{"compound": "Ta3Si5C8", "space_group": "Pm", "system": "B substituting for Si (site 3 of 5), 1 in 10", "method": "GGA-PBEsol", "substitution energy E_sub [eV]": 1.29}
{"compound": "In₂Ga₆AsSb₇", "space_group": "P1, triclinic", "system": "Mg-on-In substitution (MgIn) (site 2 of 2), 1-in-6 replacement", "method": "PET-MAD-S 1.6 (machine-learned potential)", "substitution energy E_sub [eV]": -0.08}
{"compound": "Sr2GeSe4", "space_group": "Ama2", "system": "Bi substituting for Se (3-fold site), 1 in 16", "method": "GGA-PBEsol", "substitution energy E_sub [eV]": 2.29}
{"compound": "Al4NP3", "space_group": "R3m", "system": "As substituting for P (site 3 of 3), 1 in 12", "method": "r²SCAN+rVV10", "substitution energy E_sub [eV]": 0.47}
{"compound": "Pt5In", "space_group": "P-62m", "system": "Ag substituting for Pt (next to 2 In and 10 Pt), 1 in 30", "method": "SevenNet-0 (machine-learned potential)", "substitution energy E_sub [eV]": 0.25}
{"compound": "Nb₃Ir₄Zn", "space_group": "P4/mmm, tetragonal", "system": "Rh-on-Ir substitution (RhIr) (next to 4 Ir and 8 Nb), 1-in-16 replacement", "method": "SevenNet-0 (machine-learned potential)", "substitution energy E_sub [eV]": 0.20}
{"compound": "Cu₃AsS₄", "space_group": "P-43m, cubic", "system": "vanadium-on-Cu substitution, 1-in-12 replacement", "method": "r²SCAN", "substitution energy E_sub [eV]": -1.48}
{"compound": "Ruddlesden–Popper Sr3Ti2O7", "space_group": "I4/mmm", "system": "Bi substituting for Ti, 1 in 8", "method": "r²SCAN", "substitution energy E_sub [eV]": 9.24}
{"compound": "Sr₂CuO₃", "space_group": "Immm, orthorhombic", "system": "Ir-on-Sr substitution (IrSr), 1-in-10 replacement", "method": "r²SCAN", "remark": "doubtful: the cells may differ in a second way, such as a distortion that only some of them made, so their differences needn't come from the stated change", "substitution energy E_sub [eV]": 8.19}
{"compound": "Sc₂Rh₅ZnB₂", "space_group": "P4/mbm, tetragonal", "system": "Ga-on-B substitution (GaB), 1-in-8 replacement", "method": "MACE-MPA-0 (machine-learned potential)", "substitution energy E_sub [eV]": 1.16}
{"compound": "MgCu2-type NdPt₂", "system": "Y-on-Nd substitution (YNd), 1-in-8 replacement", "method": "PET-OMat-S (machine-learned potential)", "substitution energy E_sub [eV]": -0.15}
{"compound": "Cd2SSe", "space_group": "P-1", "system": "P substituting for S (site 1 of 2), 1 in 9", "method": "r²SCAN", "substitution energy E_sub [eV]": 2.34}